1. one Sb-for-Si substitution 4.4 Å deep in tetragonal MoSi2(112) with Si termination: rev-vdW-DF2 (remark: this method missed its lab check on pure metals) ΔE_sub (Sb from SbH3(g) − 3/2 H2(g), Si to Si(s)) 0.28 eV